Simulation summary

Compound	Space group	Case	Theory	Workfunction [eV]	experimental value
half-Heusler SnCuMg(1 1 0) surface	-	slab thickness = 11.0 Å	DFT-PBE	4.20	-
Pt3Sc2Si2	-	(010) slab, thickness ≈ 9 Å	DFT-PBEsol	3.80	-
hexagonal close-packed sodium(0001) surface	-	slab thickness = 6.2 Å	RPBE	2.86	Na (phase not stated): work function = 2.75 eV (polycrystal or average over low-index faces)
Sn2Ag2Co(11-20) surface	#187	slab thickness = 8.8 Å	DFT-PBEsol	4.49	-